Computed values

SmMoO4F (P2_1/c) by r2SCAN -> mean on site force constant (Sm) 219 N/m, mean on site force constant (Mo) 949 N/m, mean on site force constant (O) 259 N/m, mean on site force constant (F) 97 N/m
Chevrel-phase Mo3S4 by r2SCAN -> phonon energy below which half of the resistivity at 77 K lies 12 meV
AgInW2O8 (C2/c) by r2SCAN (remark: without LO-TO splitting) -> highest zone-center phonon frequency 897 cm⁻¹
Zn2MnSbO6 (P1) by r2SCAN+U and HSE06 -> largest longitudinal e 0.69 C/m², largest longitudinal d 4.8 pC/N, largest shear d 8.1 pC/N, size of hydrostatic d 2.0 pC/N, largest longitudinal g 35.8 mV m/N, largest thickness coupling k2 1.6 %
Rb2P2S6 (Immm), n-type carriers by HSE06+SOC -> Seebeck coefficient at 300 K (doping 1e+18 per cm³) -565 μV/K, Seebeck coefficient at 300 K (doping 1e+19 per cm³) -368 μV/K, Seebeck coefficient at 300 K (doping 1e+20 per cm³) -184 μV/K, Seebeck coefficient at 300 K (doping 1e+21 per cm³) -48 μV/K
GaAlTe2 (P-6m2), holes by r2SCAN+SOC (remark: The undoped crystal's own electrons and holes change the coefficient by 10 μV/K or more up to 10¹⁸ per cm³ at 900 K, and the second set's often at heavier doping and lower temperature too. Those values hang on the gap, and on giving electrons and holes the same relaxation time. r2SCAN usually makes a gap too narrow. HSE06 gives these bands a gap of 1.10 eV) -> Seebeck coefficient at 900 K (doping 1e+18 per cm³) 314 μV/K, Seebeck coefficient at 900 K (doping 1e+19 per cm³) 331 μV/K, Seebeck coefficient at 900 K (doping 1e+20 per cm³) 150 μV/K
ordered Mg0.5Zn0.5O (R-3m), at 300 K by r2SCAN -> lattice thermal conductivity within one 100 nm grain (a) 9.3 W/(m K), lattice thermal conductivity within one 100 nm grain (b) 9.3 W/(m K), lattice thermal conductivity within one 100 nm grain (c) 5.7 W/(m K)
K8Bi2Se (Immm) by r2SCAN+rVV10 -> highest phonon frequency 165 cm-1, highest longitudinal phonon frequency at gamma 162 cm-1, mean phonon frequency 85 cm-1, Debye temperature of the mean phonon frequency 163 K, widest phonon gap 0 cm-1, zero point energy 15.8 meV/atom